cubic perovskite CsCaF3 (Pm-3m)
functional: hybrid DFT (HSE06)
calculated smallest direct gap: 9.224 eV

Ba3SrNb2O9 (P63/mmc), -2.25% biaxial strain in the (0001) plane, other dimensions held
functional: HSE06@PBE
calculated smallest direct gap: 5.395 eV